Calculations on the recoil ejection of NH from the surface of restructured a-Si3N4 with NH2 and NH (single trajectory, recoil energy 10.53 eV, whole NH group kicked along the outward surface normal, 2 N–Si bonds to the surface, group's N atom 2.12 Å below the topmost atom, 1.16 nm² cell, 0 K) with r²SCAN molecular dynamics (remark: a learned potential made the glass) yield a NH kinetic energy perpendicular to the surface at 57.8 fs of 1.05 eV, a NH kinetic energy perpendicular to the surface at 72.8 fs of 0.91 eV and a NH kinetic energy perpendicular to the surface at 87.8 fs of 0.83 eV.